Q: What does r2SCAN give for the Re$_{Hf}$ defect in monoclinic HfO$_2$ (space group #14) (net spin 1 μB at charge -2 and 0 μB at charge -3, in a metastable form at charge -2) (remark: one charge is never the lowest (negative U); such energies were too low in their lab check)?
A: The vertical photoionisation energy for electron release from charge state -3 is 1.37 eV.

Q: What does HISS give for the As$_{Si}$ defect in β-Si$_3$N$_4$ (space group #176) (net spin 0 μB at charge -1 and 1 μB at charge -2) (remark: it has rearranged away from the named sites; one charge is never the lowest (negative U); such values missed their lab check)?
A: The vertical photoionisation energy for electron release from charge state -2 is 2.98 eV and the vertical emission energy for radiative hole capture at charge state -2 is 3.64 eV.